Task: estimate the DFT-r2SCAN result for a free-standing 1.11 nm thick (0001) film of hexagonal MoP [P-6m2] (7-atomic-layer slab, Mo termination on both surfaces, ordered F overlayer adsorbed on the upper one at a coverage of 5.5 atoms/nm²) (remark: magnetic here, unlike the bulk, perhaps spuriously; functionals differ widely on its moments).
Answer: largest atomic moment, m_max 0.42 μ_B, minimum local magnetic moment (negative if antiparallel to the largest) -0.02 μ_B and summed site magnetic moments Σm_i per 15-atom cell 0.60 μ_B

Task: estimate the DFT-r2SCAN result for a free-standing 1.9 nm thick (110) film of RuAl [Pm-3m] (9 atomic layers) (remark: magnetic here, unlike the bulk, perhaps spuriously; functionals differ widely on its moments).
Answer: largest atomic moment, m_max 0.34 μ_B, minimum local magnetic moment (negative if antiparallel to the largest) -0.02 μ_B and summed site magnetic moments Σm_i per 18-atom cell 0.74 μ_B

Task: estimate the RPBE on rescaled r2SCAN geometries result for a free-standing 0.68 nm thick (110) film of cubic Ir [Fm-3m] (5-atomic-layer slab, ordered H adsorption on the top side at a coverage of 9.5 × 10¹⁴ atoms/cm²) (remark: functionals differ widely on its moments).
Answer: largest atomic moment, m_max 0.00 μ_B

Task: estimate the RPBE on rescaled PBEsol geometries result for a free-standing 0.46 nm diameter [110] nanowire of cubic Co [Fm-3m] (4-atom repeat unit).
Answer: largest atomic moment, m_max 1.87 μ_B, minimum local magnetic moment (negative if antiparallel to the largest) 1.85 μ_B and summed site magnetic moments Σm_i per 4-atom cell 7.44 μ_B

Q: What does RPBE on rescaled r2SCAN geometries give for a free-standing 0.8 nm diameter [111] nanowire of Rh [Fm-3m] (24 atoms per repeat)?
A: The largest atomic moment, m_max is 0.50 μ_B, the minimum local magnetic moment (negative if antiparallel to the largest) is 0.03 μ_B and the summed site magnetic moments Σm_i per 24-atom cell is 6.22 μ_B.

Task: estimate the RPBE on rescaled PBEsol geometries result for a free-standing 0.55 nm diameter [100] nanowire of CoAl [Pm-3m] (6 atoms per repeat, as Al3Co3) (remark: its moments gain little, and may vanish with more k-points).
Answer: largest atomic moment, m_max 0.77 μ_B, minimum local magnetic moment (negative if antiparallel to the largest) -0.02 μ_B and summed site magnetic moments Σm_i per 6-atom cell 1.29 μ_B

Task: estimate the RPBE on rescaled r2SCAN geometries result for a free-standing 0.44 nm diameter [100] nanowire of tetragonal NbAs [I4_1md] (NbAs2 per period, 3 atoms in total).
Answer: largest atomic moment, m_max 0.89 μ_B, minimum local magnetic moment (negative if antiparallel to the largest) -0.08 μ_B and summed site magnetic moments Σm_i per 3-atom cell 0.73 μ_B

Q: What does DFT-r2SCAN give for a free-standing 0.81 nm diameter [110] nanowire of cubic CoSi [P2_13] (Co15Si15 per period, 30 atoms in total) (remark: magnetic here, unlike the bulk, perhaps spuriously)?
A: The largest atomic moment, m_max is 1.50 μ_B, the minimum local magnetic moment (negative if antiparallel to the largest) is -0.06 μ_B and the summed site magnetic moments Σm_i per 30-atom cell is 12.02 μ_B.